[DFT-r2SCAN] Ba2LaAu in Pmmn: density of states within about 0.2 eV of the Fermi energy = 1.363 states/eV per atom
[DFT-r2SCAN] Ta2Ir3Co3 in P-6m2, No. 187: density of states within about 0.2 eV of the Fermi energy = 0.683 states/eV per atom
[r2SCAN+D3(BJ)] K2Ag2CuPdS4 in Cm, on the lattice of K2Na2CuPdS4 (remark: doubtful: a control may not isolate what it is meant to, or may not be quite as described): density of states within about 0.2 eV of the Fermi energy = 0.229 states/eV per atom
[DFT-PBEsol] Au3CuIn2 in P3m1: density of states within about 0.2 eV of the Fermi energy = 0.331 states/eV per atom
[r2SCAN-L] Pt2AuSn4 in R-3m, No. 166, ε_biax = +1% in the (0001) plane: density of states within about 0.2 eV of the Fermi energy = 0.335 states/eV per atom
[DFT-r2SCAN] Mg4CuGa in I422, +0.8% biaxial strain in the (110) plane: density of states within about 0.2 eV of the Fermi energy = 0.333 states/eV per atom, ⟨σ∥⟩ (tension positive) = 0.894 GPa
[HSE12s] AuAg2Bi4 in C2/m, No. 12, using the AuAg2Sn4 cell parameters: density of states within about 0.2 eV of the Fermi energy = 0.311 states/eV per atom
[DFT-PBEsol] Ni2Cu in P-3m1, No. 164, ε_biax = -0.75% in the (0001) plane: density of states within about 0.2 eV of the Fermi energy = 1.326 states/eV per atom, average band velocity magnitude at EF = 2.513 10⁵ m/s, degree of spin polarisation around EF = -67.16 %, maximum site-projected spin moment = 0.446 μB, magnetocrystalline anisotropy energy (positive for an easy axis) = -0.069 meV/atom, uniaxial magnetocrystalline anisotropy constant Ku (positive for easy axis) = -1.042 MJ/m³
[DFT (LDA)] Zr2Ti2CN3 in R3m, No. 160, ε = +2.4% along [0001], all other strain components zero: density of states within about 0.2 eV of the Fermi energy = 0.357 states/eV per atom
[EV93] WSi4C5 in R3m: density of states within about 0.2 eV of the Fermi energy = 0.204 states/eV per atom
[HSEsol] Lu2SbO2 in I4/mmm: density of states within about 0.2 eV of the Fermi energy = 0.099 states/eV per atom
[DFT-PBEsol] LaCoIr4 in Cmmm, at 10 GPa: density of states within about 0.2 eV of the Fermi energy = 1.248 states/eV per atom
[DFT-HSE06] LaAu4Al3 in P4/mmm: density of states within about 0.2 eV of the Fermi energy = 0.408 states/eV per atom
[DFT-PBEsol] LaPd2Al2 in P4/nmm, No. 129, ε_biax = +1% in the (001) plane: density of states within about 0.2 eV of the Fermi energy = 0.673 states/eV per atom
[vdW-DF-cx] W8Zn in I4/mmm, No. 139: density of states within about 0.2 eV of the Fermi energy = 0.734 states/eV per atom
[DFT-r2SCAN] V3WCN2 in Imm2, No. 44, +2.4% biaxial (010) strain at constant perpendicular cell length: density of states within about 0.2 eV of the Fermi energy = 0.614 states/eV per atom, ⟨σ∥⟩ (tension positive) = 16.44 GPa